InGaZnO$_4$ (amorphous, bare surface), surface In atom (bonded to 4 O, and to O of the adsorbate; 1.1 Å below the adsorbate-free surface's top heavy atom) beside reacted acetic acid (split into C2H3O2 (on In and Zn) and H (on O)), coverage 0.86 per nm² / r2SCAN+rVV10 (remark: one small patch, and a learned potential made the glass; other products may be lower) / shortest bond length In-O: 1.98 Å / longest bond length In-O: 2.43 Å / bond length In-O (to the adsorbate): 2.21 Å
fluorinated bixbyite-type In$_2$O$_3$(111) with 3.4 F atoms/nm² in bridge sites, surface In atom (bonded to 5 O; 1.5 Å below the surface's top heavy atom; one of 6 alike) / r2SCAN+rVV10 / shortest bond length In-O: 2.11 Å / longest bond length In-O: 2.25 Å